[GGA-PBEsol] CdZn5S5Se (P3m1): mean electron effective mass = 0.15 m_e
[rVV10] Au4H4SeS3 (#8): mean electron effective mass = 0.36 m_e
[PET-OMat-S (machine-learned potential)] zirconium tantalum germanide ZrTa3Ge2 (#42) (remark: without LO-TO splitting): highest zone-center phonon frequency = 292 cm-1
[r2SCAN+D3(BJ)] strontium zinc oxide Sr2ZnO3 (#71) (remark: doubtful): hole mass (harmonic mean over directions) = 1.030 m_e
[r²SCAN] intermetallic LiRh2Al (#225): volume = 12.6 Å³/atom
[r²SCAN] Al4PAs2Sb (#160): hole mass (harmonic mean over directions) = 0.284 m_e
[r²SCAN] Bi2GeO5 (#36), -0.75% biaxial strain in the (100) plane: lowest optical phonon at the zone centre (negative if imaginary) = 55.79 cm⁻¹, mean electronic relative permittivity = 4.861, long-wavelength refractive index (mean over directions) = 2.205
[LDA] intermetallic Mg2LiNi (#123) (remark: without LO-TO splitting): highest zone-center phonon frequency = 432 cm-1
[GGA-PBEsol] intermetallic RhIn2 (#225), on the lattice of AuIn2: phonon-limited resistivity at 300 K = 11.3 μΩ cm
[r2SCAN+D3(BJ)-ATM] tungsten zirconium titanium nitride WZr4TiN6 (#99): theoretical band gap = 0.00 eV
[r²SCAN] Cd3HgS2Se2 (R3m), +2% biaxial strain in the (10-10) plane (remark: without LO-TO splitting): highest zone-center phonon frequency = 277 cm-1
[SevenNet-l3i5 (machine-learned potential)] Cs4Br2IClF4 (#38): volume = 33.7 Å³/atom
[GGA-PBEsol] Rb2Li2SSe (#99): density = 3.379 g/cm³, mean distance to the nearest neighbour = 2.823 Å, lattice constant a = 4.458 Å, lattice constant c = 7.317 Å, mean distance from the Rb site to its first shell of neighbours = 3.485 Å
[GGA-PBEsol] hafnium gold tin nitride Hf4AuSnN2 (#187): phonon-limited resistivity at 300 K = 35.9 μΩ cm
[HISS] intermetallic LiMgCuSn (#216): lowest optical phonon at the zone centre (negative if imaginary) = 129.7 cm⁻¹
[SevenNet-0 (machine-learned potential)] NbV2CN2 (#38): lowest optical phonon at the zone centre (negative if imaginary) = 84.06 cm⁻¹
[rev-vdW-DF2] cesium actinium lanthanum sulfide Cs2AcLaS4 (#10): volume = 33.3 Å³/atom
[PET-OMat-S (machine-learned potential)] NbNi2In (Fm-3m): formation energy = -0.18 eV/atom
[r2SCAN+D3(BJ)] ordered In2Se2.5S0.5 (#8): hole mass (harmonic mean over directions) = 0.680 m_e, highest zone-centre vibration of the computed cell = 291.8 cm⁻¹, energy of mixing from In2S3 and In2Se3 in the Cm structure = 4.466 meV/atom
[MVS] Zn2Si2P2SbAs (P1): hole mass (harmonic mean over directions) = 0.246 m_e
[TM] CoPt8 (I4/mmm), -0.75% biaxial strain in the (001) plane: theoretical band gap = 0.00 eV
[Stillinger-Weber (force field)] ordered CdS0.25Se0.75 (#8): lowest optical phonon at the zone centre (negative if imaginary) = 77.65 cm⁻¹
[optPBE-vdW] barium hafnium selenide BaHfSe3 (#2) (remark: doubtful: the gap is so narrow that the bands may be inverted): hole mass (harmonic mean over directions) = 0.332 m_e
[optB86b-vdW] Lu2SiGeS2 (#115) (remark: doubtful: it includes the strain energy of another functional's geometry): energy of mixing from LuGeS and LuSiS in the P4/nmm structure = 5.972 meV/atom
[AM05] titanium nickel germanide TiNiGe (#62), -1.5% biaxial strain in the (001) plane: volume = 13.3 Å³/atom
[HSE06] TaNbCN (#44), on the lattice of TaMoCN: density of states within about 0.2 eV of the Fermi level = 0.482 states/eV per atom, mean Fermi velocity = 3.656 10⁵ m/s
[HSE06+D3] GeIBr2 (#12): lattice constant a = 7.236 Å, lattice constant b = 12.02 Å, lattice constant c = 8.204 Å, density = 3.550 g/cm³, mean distance to the nearest neighbour = 2.345 Å, β of the conventional cell = 109.6 °
[PET-MAD-S 1.6 (machine-learned potential)] ordered ZnS0.6Se0.4 (#166): volume = 17.2 Å³/atom
[HSE06] barium strontium ruthenium selenide Ba2SrRuSe6 (#148): theoretical band gap = 0.00 eV
[LAK] ordered CdS0.8Se0.2 (#160), at 6 GPa: theoretical band gap = 1.73 eV
[HSE06] intermetallic MoWAl (#63): volume = 15.3 Å³/atom
[HSE12] LaLuNSeF (#12): theoretical band gap = 2.58 eV